DFT results

hydroxylated monoclinic ZrO2(-111), with 4.5 bridging OH per nm², C atom (bonded to 3 H and C; C-C 1.53 Å) of intact adsorbed AlEt3, coverage 0.75 per nm²
functional: PBEsol ΔSCF on r²SCAN+rVV10 geometries
remark: not checked against measurements; a bond of the surface opens
core-level C 1s binding-energy shift (relative to C bonded to 3 H and C in gaseous AlEt3): -1.11 eV

α-cristobalite SiO2(101) with 4.9 single silanols per nm², C atom (in a molecule with no bond to the surface; bonded to O and Ru; one of 2 alike) of intact adsorbed RuCpEt(CO)2, coverage 0.61 per nm²
functional: PBEsol ΔSCF on r²SCAN+rVV10 geometries
remark: not checked against measurements
core-level C 1s binding-energy shift (relative to C bonded to O and Ru in gaseous RuCpEt(CO)2): 0.24 eV

amorphous HfO2 with 6.7 OH per nm², C atom (in C4H10AlO; bonded to H, O and 2 C) of the adsorbed product of the step O-H* + AlMe2(OiPr) → O-AlMe(OiPr)* + CH4, coverage 0.84 per nm²
functional: PBEsol ΔSCF on r²SCAN+rVV10 geometries
remark: not checked against measurements; one small patch, and a learned potential made the glass; the product may have lower forms
core-level C 1s binding-energy shift (relative to C bonded to H, O and 2 C in gaseous AlMe2(OiPr)): -0.87 eV

clean, dimerized Si0.5Ge0.5(100) with p(2x2) dimer buckling, C atom (bonded to 3 H and C) of intact adsorbed EtSH, coverage 0.82 per nm²
functional: r²SCAN ΔSCF on r²SCAN+rVV10 geometries
remark: not checked against measurements; one random arrangement of the alloy
core-level C 1s binding-energy shift (relative to C bonded to 3 H and C in gaseous EtSH): -0.48 eV
initial-state part of the C 1s shift (relative to C bonded to 3 H and C in gaseous EtSH): 1.15 eV
final-state (screening) part of the C 1s shift (relative to C bonded to 3 H and C in gaseous EtSH): -1.63 eV

hydroxylated α-Al2O3(0001) surface with 15.3 bridging OH groups per nm², C atom (in a molecule with no bond to the surface; bonded to 2 H and 2 C; one of 2 alike) of intact adsorbed Ru(EtCp)2, coverage 0.73 per nm²
functional: r²SCAN ΔSCF on r²SCAN+rVV10 geometries
remark: not checked against measurements
core-level C 1s binding-energy shift (relative to C bonded to 2 H and 2 C in gaseous Ru(EtCp)2): -0.74 eV
initial-state part of the C 1s shift (relative to C bonded to 2 H and 2 C in gaseous Ru(EtCp)2): -0.14 eV
final-state (screening) part of the C 1s shift (relative to C bonded to 2 H and 2 C in gaseous Ru(EtCp)2): -0.60 eV

bare NiSi(010), in the setting Pnma, whose b is the shortest axis, C atom (bonded to 2 H, N and C; C-N 1.47 Å, C-C 1.52 Å; one of 2 alike) of intact adsorbed SiH2(NEt2)2, coverage 0.44 per nm²
functional: PBEsol ΔSCF on r²SCAN+rVV10 geometries
remark: not checked against measurements; the thin slab distorts; the surface is metastable, as it has a lower form; a charge-transfer final state, so the main line may lie higher
core-level C 1s binding-energy shift (relative to C bonded to 2 H, N and C in gaseous SiH2(NEt2)2, after adding the adsorbate-free surface's work function): -0.29 eV

pristine Cu(111), C atom (in C4H10AlO; bonded to H, O and 2 C) of the adsorbed product of the step AlMe2(OiPr) → AlMe(OiPr)* + Me*, coverage 1.14 per nm²
functional: PBEsol ΔSCF on r²SCAN+rVV10 geometries
remark: not checked against measurements; the product may have lower forms
core-level C 1s binding-energy shift (relative to C bonded to H, O and 2 C in gaseous AlMe2(OiPr), after adding the adsorbate-free surface's work function): -0.66 eV

bare diamond(100), with symmetric dimers (2×1), C atom (bonded to H, N and C, and to C of the surface) of intact adsorbed pyridine, coverage 0.99 per nm²
functional: r²SCAN ΔSCF on r²SCAN+rVV10 geometries
remark: not checked against measurements
core-level C 1s binding-energy shift (relative to C bonded to H, N and C in gaseous pyridine): -0.40 eV
initial-state part of the C 1s shift (relative to C bonded to H, N and C in gaseous pyridine): 1.10 eV
final-state (screening) part of the C 1s shift (relative to C bonded to H, N and C in gaseous pyridine): -1.50 eV